Crystal & Symmetry & Case & Theory & RPBE ΔE$_{ads}$(*H) [eV] \\
\hline
orthorhombic Ca$_{3}$Pt & Cmcm & (010) facet & RPBE & -0.40 \\